m-HfO2(-111) fluorinated to 18.3 F per nm², reaction HfCl2* + 2 F* → Hf vacancy + HfF2Cl2(g) at a top Hf atom (originally bonded to 6 F; already out on the surface, 6.3 Å from its lattice site), for a reconstructed variant of the surface, lateral cell area 1.31 nm² by RPBE//r²SCAN+rVV10 (remark: not checked against measurements; the surface has many rebuilt forms, and lower ones may exist; the surface is metastable, as it has a lower form) => desorption energy of the etching product 0.71 eV